Calculated properties

Q: What does r²SCAN give for monoclinic Pt₂Ni₅(0 0 1) surface (C2/m) (11.3 Å thick film)?
A: The density of states within about 0.2 eV of the Fermi energy is 1.059 states/eV per atom, the spin polarization around the Fermi energy is -70.93 % and the maximum atom-resolved spin moment is 1.034 μ_B.

Task: estimate the r²SCAN result for a Sb_Ga⁰ center (site 6 of 7) in monoclinic Ga₇As₂Sb₅ (Cm) (cell size N_atoms = 42).
Answer: average outward relaxation of the first-neighbor shell around the defect 0.230 Å and maximum host-atom displacement Δr_max 0.310 Å

Task: estimate the r²SCAN+rVV10+SOC result for L21 TiPd₂In(1 1 0) surface (6.7 Å thick film).
Answer: electron work function 4.39 eV

Task: estimate the HSE06+D3(BJ) result for a neutral Se vacancy (site 4 of 4) in Hf2ZrSnSe8 (P2/m) (24-atom cell, from the pure elements) (remark: doubtful: it includes the strain energy of another functional's geometry).
Answer: ΔEf 4.53 eV

Task: estimate the N12 result for tetragonal RhPt₅Pd₄(1 1 0) surface (P4/mmm) (7.8 Å thick film) (remark: doubtful: it includes the strain energy of another functional's geometry).
Answer: surface energy γ 1.96 J m⁻²

Q: What does PBEsol+D3(BJ) give for rock-salt InAs(0 0 1) surface (11.3 Å thick film) (remark: doubtful)?
A: The density of states within about 0.2 eV of the Fermi energy is 0.531 states/eV per atom.

Q: What does GGA-PBEsol give for the (100) surface of Mg2ZrRh (I4/mmm) (10.7 Å film)?
A: The surface energy γ is 1.32 J m⁻².

Q: What does B3LYP give for SnPbGe4Si10 (Amm2) (remark: doubtful: it includes the strain energy of another functional's geometry)?
A: The energy relative to the composition-weighted average of SnGe₂Si₅ and PbGe₂Si₅ in their I4̄2m forms is 0.385 meV atom⁻¹.

Q: What does r²SCAN give for Mn8P2Sb5As (Cm) (remark: doubtful: it relaxed to a cell whose proportions differ from the given one's by over 8%)?
A: The ΔHf is -0.27 eV/atom.

Task: estimate the r²SCAN result for rhombohedral Na₂Li₂CaBi₂(112̄0) surface (R3̄m) (12.3 Å thick film).
Answer: surface energy γ 0.47 J m⁻²

Task: estimate the LDA result for Cu substituting for Au in Ni2AuIn (P4/mmm) (1 in 8) (remark: doubtful: the average over energy may be far from the value at the Fermi level itself, and can even change the other way).
Answer: density of states within about 0.4 eV of the Fermi energy 0.590 states/eV per atom

Task: estimate the vdW-DF-C09 result for the (110) surface of V3PtN (C2/m) (10.6 Å film).
Answer: electron work function 3.56 eV

Q: What does r²SCAN give for cubic RuRhAlSi(1 1 0) surface (F4̄3m) (4.2 Å thick film)?
A: The average nearest-neighbor distance is 2.454 Å, the vertical distance between the film's topmost and bottommost nuclei is 2.225 Å and the closest atom–atom distance is 2.421 Å.

Task: estimate the rev-vdW-DF2 result for trigonal PdSeS (P3m1).
Answer: volume per atom 18.4 A^3/atom

Task: estimate the TM result for orthorhombic CaZnHf₂N₄ (Cmcm).
Answer: calculated largest energy gap near the Fermi level 0.731 eV and calculated E_LUMO − E_HOMO 0.731 eV

Q: What does evGW@r²SCAN give for monoclinic ScIn₂Ga₄AlAs₈ (Pm)?
A: The calculated band gap Eg is 1.04 eV.